Calculated properties

K2 Se2 Zn1 (#72) / r²SCAN+rVV10 / shear modulus 12 GPa / Young's modulus 30 GPa
As1 Ge2 Hg2 P3 (#5) / r²SCAN / shear modulus 38 GPa / Young's modulus 96 GPa
Li4Cr2Ti3V3O16 (Cm) / r²SCAN+U / shear modulus 79 GPa / Young's modulus 202 GPa
Ta5Mo4 (I4/mmm) / r²SCAN / shear modulus 83 GPa / Young's modulus 223 GPa
Bi2O2(SO3) (P1) / r²SCAN+rVV10 / shear modulus 36 GPa / Young's modulus 89 GPa
Cr4 In1 Li1 S8 (#216) / r²SCAN+U / shear modulus 35 GPa / Young's modulus 91 GPa
Cu1 O6 V2 (#2) / r²SCAN+U / shear modulus 28 GPa / Young's modulus 69 GPa
Ag3 Ni1 Sc4 (#123) / r²SCAN / shear modulus 34 GPa / Young's modulus 90 GPa